Formula  Case  Functional  Remark  log₁₀ of the first-order rate constant for barrier crossing at 400 °C, in s⁻¹  log₁₀ of the first-order rate constant for barrier crossing at 600 °C, in s⁻¹  log₁₀ of the first-order rate constant for barrier crossing at 800 °C, in s⁻¹  log₁₀ of the first-order rate constant for barrier crossing at 1000 °C, in s⁻¹
H/Si(001)-(2×1), H-covered everywhere but the reaction site  reaction CH3* + H* → CH4(g) (recombinative desorption) at the two atoms of one dimer (Si-CH3 and Si-H), 2.36 nm² supercell  transition-state theory on r²SCAN+rVV10  this method missed its lab check on barriers  -7.9  -3.0  0.1  2.3